crystal & system & theory & remark & Δr$_{max}$(O) from the ideal site [angstrom] \\
\hline
(111)-stacked superlattice of perovskite-structured CaTiO$_3$ and CaHfO$_3$ & 3 and 1 cation planes in turn, stress-free, space group P21/c & r2SCAN+rVV10 & not checked against measurements & 0.55 \\
(110)-stacked superlattice of perovskite-structured BaTiO$_3$ and CaTiO$_3$ & 1 and 1 cation planes in turn, stress-free, space group Amm2 & r2SCAN+rVV10 & not checked against measurements; functionals give different forms of the perovskite cell & 0.26 \\
defective CaTiO$_3$ in the perovskite structure with 1 O vacancy and 2 Ti-site In per 8 f.u. & lowest arrangement found, stress-free, space group P1 & r2SCAN+rVV10 & not checked against measurements & 0.80 \\
Zn-substituted perovskite CaTiO$_3$ (1 Zn on Ca sites per 8 formula units) & stress-free, space group Pm & r2SCAN+rVV10 & not checked against measurements & 0.62 \\
perovskite SrZrO3 with 2 La for Sr and 1 Sr vacancy in 8 formula units & lowest arrangement found, stress-free, space group Pm & r2SCAN+rVV10 & not checked against measurements & 0.58 \\